Computed values

* InGaZnO4 in a low-density amorphous state at 5.53 g/cm³, H atom (of a hydroxyl; nearest O at 0.981 and 1.74 Å; its O has Zn at 1.97 Å (which has 4 O), In at 2.19 Å (5 O), In at 2.43 Å (4 O)) at interstitial H (charge -1; as a hydroxyl; nearest metals Zn at 2.4 Å, In at 2.5 Å, In at 2.5 Å, In at 2.6 Å and Ga at 2.9 Å): LAK on r²SCAN geometries (remark: such values missed their lab check, which had only other elements; a learned potential made the glass; it may ionize in a larger cell; metals trap two of the electrons, and in HSE06 such forms are almost never as stable as charge +1) NQCC C_Q for ²H 0.240 MHz, electric-field-gradient (EFG) asymmetry η 0.09